First-principles data

## diffusive transport of calcium in the bulk of rhodium
RPBE results
remark: the same calculation in r2SCAN missed its lab check
Q (formation + migration): 2.91 eV

## Ag diffusion along the Σ17 (410)[001] symmetric tilt grain boundary in fcc Cu
DFT (PBEsol) results
remark: the same calculation in r2SCAN missed its lab check
activation energy for diffusion along [1-40] (including any defect formation energy): 2.18 eV

## Th diffusion in the fcc Ir matrix, away from grain boundaries
DFT (r2SCAN) results
remark: this method missed its lab check
Q (formation + migration): 3.00 eV

## Mn diffusion along the (11-24)[1-100] symmetric tilt grain boundary in hcp Ru
DFT (PBEsol) results
remark: the same calculation in r2SCAN missed its lab check
activation energy for diffusion along [1-100] (including any defect formation energy): 2.76 eV
activation energy for diffusion along [22-4-3] (including any defect formation energy): 2.05 eV
minimum activation energy over directions, referenced to bulk diffusion: -3.21 eV
difference between grain-boundary and bulk activation energies plus segregation energy (lowest-barrier direction): -3.31 eV

## O diffusion along the Σ17 (530)[001] symmetric tilt grain boundary in bcc Mo
DFT (r2SCAN) results
remark: this method missed its lab check
activation energy for diffusion along [001] (including any defect formation energy): 1.13 eV
activation energy for diffusion along [3-50] (including any defect formation energy): 1.27 eV